Pb on the Hf site in hafnon (HfSiO4) was studied in r2SCAN with HSE06 band edges (remark: may be too deep; a charge may not be stable; such peaks were too low in GaN), where its emission peak energy for radiative hole capture in charge state -2 equals 2.73 eV.

An interstitial Ti atom in ZrSiO4 (#141) was studied in r2SCAN with HSE06 band edges (remark: a lower state may be missing; an unsure finite-size correction; such peaks were too low in GaN), where its emission peak energy for radiative hole capture in charge state +2 equals 2.37 eV.

Re on the Cd site in wurtzite CdSe was studied in r2SCAN+rVV10 with HSE06 band edges (remark: such peaks were too low in GaN), where its vertical emission energy for radiative electron capture by the +2 state equals 0.69 eV.

Within r2SCAN with HSE06 band edges + a polaron self-interaction correction, Sr on the Y site in YAl3N4 (#8) (ordered alloy) (remark: such peaks were too low in GaN; this method missed its lab check on levels) is found to have a vertical emission energy for radiative electron capture by the 0 state of 1.83 eV.

Rh on the Ge site in cristobalite-like GeSe2 (#122) was studied in r2SCAN+rVV10 with HSE06 band edges (remark: such peaks were too low in GaN), where its vertical emission energy for radiative electron capture by the 0 state equals 0.99 eV.

An interstitial C atom in GaAl3P4 (#215) (ordered alloy) was studied in r2SCAN with HSE06 band edges (remark: a lower state may be missing; such peaks were too low in GaN), where its vertical emission energy for radiative electron capture by the +1 state equals 1.12 eV.

An interstitial W atom in Mg3CdTe4 (#215) (ordered alloy) was studied in r2SCAN+rVV10 with HSE06 band edges (remark: a lower state may be missing; such peaks were too low in GaN), where its emission peak energy for radiative hole capture in charge state +1 equals 1.22 eV.

Within r2SCAN with HSE06 band edges, an interstitial B atom in Ga3AlP4 (#215) (ordered alloy) (remark: a lower state may be missing; a charge may not be stable; such peaks were too low in GaN) is found to have an emission peak energy for radiative hole capture in charge state 0 of 1.39 eV.